Simulation summary

- Ta2Nb2CN (Imm2), on the lattice of Ta2Mo2CN: DFT-PBEsol electrical resistivity at 300 K 62.1 μΩ cm
- Nb3Rh (Fm-3m): DFT-PBEsol electrical resistivity at 300 K 20.0 μΩ cm
- HfNb2TaC4 (P2/m): DFT-r2SCAN electrical resistivity at 300 K 28.4 μΩ cm
- Sc3AsS2 (P-3m1): DFT-r2SCAN electrical resistivity at 300 K 29.5 μΩ cm
- V2MoAl (Ama2): DFT-r2SCAN (remark: doubtful) electrical resistivity at 300 K 162.6 μΩ cm
- WSn (P6/mmm): DFT-r2SCAN electrical resistivity at 300 K 22.0 μΩ cm
- delafossite PdCoO2 (R-3m), at 5 GPa: DFT-PBEsol electrical resistivity at 300 K 3.8 μΩ cm; vs experiment: PdCoO2 (delafossite, R-3m) at ambient pressure: resistivity 2100 μΩ cm (along c, 298 K)
- MgZrZn2 (Amm2): DFT-PBEsol electrical resistivity at 300 K 42.2 μΩ cm
- PtAuAg2 (P4mm): DFT-PBEsol electrical resistivity at 300 K 3.6 μΩ cm
- Pd6GeSi2 (P-62m): DFT-PBEsol electrical resistivity at 300 K 22.7 μΩ cm
- Ca4Au (Pm-3m), on the lattice of Ca4Ni: DFT-r2SCAN electrical resistivity at 300 K 22.1 μΩ cm
- TiW6 (R-3m): DFT-PBEsol electrical resistivity at 300 K 5.0 μΩ cm
- Ti2CN (Pmmn): DFT-PBEsol electrical resistivity at 300 K 13.0 μΩ cm
- CaPd2Au4 (I4/mmm): DFT-PBEsol electrical resistivity at 300 K 10.4 μΩ cm
- RhPd (P-6m2): DFT-PBEsol electrical resistivity at 300 K 18.2 μΩ cm
- ScNi4Cd (F-43m), on the lattice of ScNi4Zn: DFT-PBEsol electrical resistivity at 300 K 11.0 μΩ cm
- Nb4AuGaC2 (P-6m2): DFT-PBEsol electrical resistivity at 300 K 23.7 μΩ cm
- MoRu2 (C2/c): DFT-PBEsol electrical resistivity at 300 K 18.6 μΩ cm
- Ta2Nb3CN4 (P3m1): DFT-PBEsol electrical resistivity at 300 K 21.8 μΩ cm
- Au (R-3m): DFT-r2SCAN electrical resistivity at 300 K 3.4 μΩ cm; vs experiment: Au (Fm-3m): resistivity 2.3 μΩ cm (298 K)
- Mg7In (Fm-3m): DFT-r2SCAN electrical resistivity at 300 K 5.6 μΩ cm
- ScGa3Al2 (P-3m1): DFT-r2SCAN electrical resistivity at 300 K 19.0 μΩ cm
- TaWGeSi3 (P4mm): DFT-r2SCAN electrical resistivity at 300 K 15.1 μΩ cm
- IrPd2Al4 (Cmmm): DFT-r2SCAN electrical resistivity at 300 K 11.1 μΩ cm